{"compound": "ordered Ta0.5Nb0.5Te4", "space_group": "#89", "method": "DFT (PBE)", "B0 [GPa]": 33}
{"compound": "NbVN2", "space_group": "P3m1", "method": "DFT (PBEsol)", "B0 [GPa]": 245}
{"compound": "In2GaSb3", "space_group": "#44", "method": "PET-OMat-S (machine-learned potential)", "B0 [GPa]": 38}
{"compound": "ordered In0.2Al0.8P0.5Sb0.2As0.3", "space_group": "#8", "method": "MACE-MPA-0 (machine-learned potential)", "B0 [GPa]": 74}
{"compound": "GeHfN2O", "space_group": "#8", "method": "SevenNet-l3i5 (machine-learned potential)", "B0 [GPa]": 88}
{"compound": "Hg3Zn3TeSe5", "space_group": "#157", "method": "Stillinger-Weber (force field)", "B0 [GPa]": 59}
{"compound": "NaLiGeTeO6", "space_group": "#146", "method": "MACE-MPA-0 (machine-learned potential)", "B0 [GPa]": 51}
{"compound": "BiSbSeTe2", "space_group": "#160", "method": "PET-MAD-S 1.6+D3(BJ) (machine-learned potential)", "B0 [GPa]": 32}
{"compound": "ordered In0.5Ga0.5ScO3", "space_group": "#146", "method": "MACE-MPA-0 (machine-learned potential)", "B0 [GPa]": 166}
{"compound": "SnGe4Se2Te3", "space_group": "Cm", "method": "PET-OMat-S (machine-learned potential)", "B0 [GPa]": 30}
{"compound": "In2GaAsSb2", "space_group": "#156", "method": "PET-OMat-S (machine-learned potential)", "B0 [GPa]": 41}
{"compound": "cubic Sr2MgWO6", "method": "DFT (PBE)", "B0 [GPa]": 131}
{"compound": "ordered BiSbS1.5Te0.5Se", "space_group": "#6", "method": "SevenNet-0+D3(BJ) (machine-learned potential)", "B0 [GPa]": 36}
{"compound": "K4SeS4", "space_group": "P-43m", "method": "MACE-MPA-0 (machine-learned potential)", "B0 [GPa]": 17}
{"compound": "Al7P3SbAs3", "space_group": "#1", "method": "PET-OMat-S (machine-learned potential)", "B0 [GPa]": 70}
{"compound": "SrCa2AsBr3", "space_group": "#123", "method": "DFT (r2SCAN)", "B0 [GPa]": 36}
{"compound": "Al4HfZrC5", "space_group": "#160", "method": "PET-MAD-S 1.6 (machine-learned potential)", "B0 [GPa]": 177}
{"compound": "GeSnSi4N8", "space_group": "Pm", "method": "PET-OMAD-S (machine-learned potential)", "B0 [GPa]": 180}
{"compound": "Ba2ZrSnO6", "space_group": "Fm-3m", "method": "optB88-vdW", "remark": "doubtful", "B0 [GPa]": 153}
{"compound": "AgCuAl2O4", "space_group": "P-6m2", "method": "DFT (PBE)", "B0 [GPa]": 161}
{"compound": "purple plague (AuAl2)", "method": "SevenNet-l3i5 (machine-learned potential)", "B0 [GPa]": 103}
{"compound": "Si5Ge3", "space_group": "P-43m", "method": "PET-OMAD-S (machine-learned potential)", "B0 [GPa]": 80}
{"compound": "ordered ZnSn0.5Ge0.5N2", "space_group": "#7", "method": "PET-OMAD-S+D3(BJ) (machine-learned potential)", "B0 [GPa]": 164}
{"compound": "Ga4Al2As5P", "space_group": "P1", "method": "GFN1-xTB (tight binding)", "B0 [GPa]": 60}